formula & space group & case & theory & result & expt. \\
\hline
Nb-W-Mo compound NbW$_5$Mo & Fmm2, #42 & +2% biaxial strain parallel to (010), zero out-of-plane strain & PBEsol & theoretical band gap 0.00 eV & - \\
α-TeO$_2$ & P4$_1$2$_1$2, #92 & - & HSE06 & lattice constant a 4.864 Å; lattice constant c 7.686 Å; density 5.830 g/cm³ & a = 4.812, c = 7.616 Å (α (paratellurite), Guinier X-ray powder diffraction), density = 5.9 g/cm³ (paratellurite, single crystal, 293 K) \\
Hf2TaC2N & Imm2 & - & PET-MAD-S 1.6 (machine-learned potential) & volume 11.8 Å³/atom & - \\
sodium silver tantalum nitride (NaAgTa$_2$N$_4$) & P1, #1 & pressurized to 2 GPa & HSE06 & theoretical band gap 2.58 eV & - \\